YVSe4 (space group P3m1) by PBE+D3(BJ) (remark: doubtful) => D(E) averaged from about 0.2 eV below to about 0.2 eV above E_F 0.916 states/eV per atom
Na2ZnNbO4 (space group P-6m2), on the lattice of Na2ZnVO4 by DFT-PBE => D(E) averaged from about 0.2 eV below to about 0.2 eV above E_F 0.115 states/eV per atom